compound	system	method	remark	band position (harmonic approximation) [cm^-1]
hydroxylated (0001) surface of hexagonal La2O3 with 10.0 OH groups per square nanometer	band of the O-H stretch of OH bonded to three La (one mode per cell) at the reacting site after the step O-H* + HfCl4 → O-HfCl3* + HCl, 1.2 nm² cell	rev-vdW-DF2	such values missed their lab check in r2SCAN+rVV10; one of several forms of this termination; the product may have lower forms	3639
otherwise H-covered Si(110)	band of the scissor of PH2 bonded to Ge (one mode per cell) at the reacting site after the step PH3(g) → PH2* + H* (at two bonded surface atoms (bare Ge and bare Ge)), 1.3 nm² cell	PBEsol	the product may have lower forms	1020